We ran DFT-r2SCAN on D024 Pd$_3$Zr (#194) and found that its reflectance (450 nm) is 62 %, its reflectance (550 nm) is 61 %, its reflectance (633 nm) is 57 % and its reflectance (650 nm) is 56 %.
We ran DFT-r2SCAN on Cd$_3$AuLi$_8$ (#8) and found that its reflectance (450 nm) is 58 %, its reflectance (550 nm) is 69 %, its reflectance (633 nm) is 85 % and its reflectance (650 nm) is 86 %.
When AuPd$_4$W (#47) is calculated with DFT-r2SCAN, the reflectance (450 nm) is 62 %, the reflectance (550 nm) is 63 %, the reflectance (633 nm) is 64 % and the reflectance (650 nm) is 64 %.
When CrTe2 (Cmce) is calculated with r2SCAN+rVV10, the reflectance (450 nm) is 42 %, the reflectance (550 nm) is 36 %, the reflectance (633 nm) is 33 % and the reflectance (650 nm) is 33 %.
When GaPd$_2$La$_2$ (#12) is calculated with DFT-r2SCAN, the reflectance (450 nm) is 42 %, the reflectance (550 nm) is 53 %, the reflectance (633 nm) is 61 % and the reflectance (650 nm) is 62 %.
We ran DFT-r2SCAN on TiZn16 (Cmcm) and found that its reflectance (450 nm) is 72 %, its reflectance (550 nm) is 69 %, its reflectance (633 nm) is 68 % and its reflectance (650 nm) is 68 %.
When In$_3$Ir$_2$Zr$_2$Y (#38) is calculated with DFT-r2SCAN, the reflectance (450 nm) is 51 %, the reflectance (550 nm) is 54 %, the reflectance (633 nm) is 55 % and the reflectance (650 nm) is 55 %.
When Pt$_4$NiCo$_3$ (#139) is calculated with DFT-r2SCAN, the reflectance (450 nm) is 65 %, the reflectance (550 nm) is 64 %, the reflectance (633 nm) is 66 % and the reflectance (650 nm) is 65 %.
We ran DFT-r2SCAN on FeCo$_2$Ge (#123) and found that its reflectance (450 nm) is 52 %, its reflectance (550 nm) is 56 %, its reflectance (633 nm) is 58 % and its reflectance (650 nm) is 57 %.
When Ni$_2$CaSi$_2$ (#139) is calculated with DFT-r2SCAN, the reflectance (450 nm) is 37 %, the reflectance (550 nm) is 41 %, the reflectance (633 nm) is 51 % and the reflectance (650 nm) is 53 %.
When Zn$_5$Ir$_2$Ca$_5$ (#12) is calculated with DFT-r2SCAN, the reflectance (450 nm) is 48 %, the reflectance (550 nm) is 51 %, the reflectance (633 nm) is 54 % and the reflectance (650 nm) is 54 %.
When La2ZrPd9 (P4/mmm) is calculated with DFT-r2SCAN, the reflectance (450 nm) is 52 %, the reflectance (550 nm) is 57 %, the reflectance (633 nm) is 54 % and the reflectance (650 nm) is 53 %.